{"compound": "C2Cl4S2", "space_group": "P21/c", "system": "at 6 GPa", "method": "evGW0@PBEsol", "calculated energy band gap [eV]": 4.67}
{"compound": "trigonal Se₆SnTaTi", "space_group": "P3m1, trigonal", "system": "+1% biaxial strain in the (10-10) plane", "method": "rVV10", "calculated energy band gap [eV]": 0.00}
{"compound": "HgSnS2", "space_group": "R-3m", "method": "r2SCAN meta-GGA", "ΔHf [eV per atom]": -0.27}
{"compound": "hexagonal FeGe", "space_group": "P6/mmm", "system": "-1.2% uniaxial strain along [1-100]", "method": "GGA-PBEsol", "N(E) within ~0.2 eV of EF [states/eV per atom]": 0.766, "spin polarization near EF [%]": -56.63, "highest spin magnetic moment among all atomic sites [μ_B]": 1.442, "E_strained − E_unstrained [meV/atom]": 1.365, "uniaxial stress σ (positive in tension) [GPa]": -2.718, "measured": "unstrained FeGe (hexagonal, P6/mmm): ordered moment = 1.7 μB (for Fe, neutron diffraction)"}
{"compound": "zinc-blende GaN", "space_group": "F-43m, cubic", "system": "-1.5% uniaxial strain along [111]", "method": "GGA-PBEsol", "calculated energy band gap [eV]": 1.69, "measured": "unstrained GaN (zincblende, F-43m): band gap = 3.3 eV (low temperature)"}
{"compound": "tetragonal CuHLi", "space_group": "P4/mmm, tetragonal", "method": "PET-OMat-S (machine-learned potential)", "remark": "doubtful: it relaxed to a cell whose proportions differ from the given one's by over 8%", "ΔHf [eV per atom]": 0.01}
{"compound": "orthorhombic Ga₂TaV", "space_group": "Amm2, orthorhombic", "system": "+0.8% biaxial strain in the (001) plane", "method": "HSE06 hybrid DFT", "lowest optical phonon frequency at Γ (imaginary shown as negative) [cm^-1]": 48.15}
{"compound": "tetragonal AuBa₂CoN", "space_group": "P4/mmm, tetragonal", "system": "at 3 GPa", "method": "GGA-PBEsol", "atomic volume [Å³ per atom]": 21.6}
{"compound": "Au4AgSn3", "space_group": "Pmm2", "system": "+2% uniaxial strain along [001]", "method": "GGA-PBEsol", "remark": "without LO-TO splitting", "top zone-centre optical mode [cm^-1]": 177}
{"compound": "orthorhombic In₄NP₃", "space_group": "Amm2, orthorhombic", "method": "GGA-PBEsol", "remark": "without LO-TO splitting", "top zone-centre optical mode [cm^-1]": 445}
{"compound": "tetragonal Ag₄BrCl₃", "space_group": "I-42m, tetragonal", "system": "-1.5% uniaxial strain along [001]", "method": "r2SCAN meta-GGA", "unit-cell parameter a [Å]": 6.095, "c lattice constant [Å]": 11.92, "ρ [g/cm3]": 4.633, "mean nearest-neighbour (NN) spacing [Å]": 2.607, "minimum first-shell distance around Ag [Å]": 2.592, "longest center-to-vertex distance in the Ag coordination polyhedron [Å]": 2.701}
{"compound": "trigonal C₆Nb₃Ta₂V", "space_group": "P3m1, trigonal", "method": "GGA-PBEsol", "remark": "without LO-TO splitting", "top zone-centre optical mode [cm^-1]": 687}